ZrTi2Sn2Se10, neutral Sn vacancy in a sheet, 30-atom cell by DFT (r2SCAN) -> vertical distance between the top and bottom atoms 3.501 Å